| Formula | Space group | System | Theory | Result |
|---|---|---|---|---|
| FeCoSn<sub>4</sub>(100) surface | I422, no. 97 | d<sub>slab</sub> = 9.5 Å | PBEsol | average distance from each atom to its closest neighbor 2.578 Å; film thickness measured between the outermost atomic centers 8.571 Å; smallest interatomic separation 2.546 Å |
| CaP3 | - | (110) film, about 11 Å thick, with As for the outermost P | PBEsol | average distance from each atom to its closest neighbor 2.377 Å; distance between the outermost atomic planes 9.703 Å; substituent–host NN distance in the slab 2.271 Å |
| Nb<sub>2</sub>Si(100) surface | I4/mcm, no. 140 | d<sub>slab</sub> = 9.2 Å | r2SCAN | average distance from each atom to its closest neighbor 2.598 Å; film thickness measured between the outermost atomic centers 7.540 Å; smallest interatomic separation 2.557 Å |
| potassium astatide(110) surface | Fm-3m, no. 225 | d<sub>slab</sub> = 12.7 Å | HSE06 | average distance from each atom to its closest neighbor 3.593 Å; film thickness measured between the outermost atomic centers 10.39 Å; smallest interatomic separation 3.540 Å |